Calculations on molybdenum nitride (MoN2) [P63/mmc] (at 7.5 GPa) with DFT-r2SCAN yield a mean atomic volume of 9.3 A^3/atom.

Calculations on CrAsSiO [P4/nmm] with DFT-PBEsol (remark: without LO-TO splitting) yield a highest-frequency Γ mode without LO–TO splitting of 493 cm-1.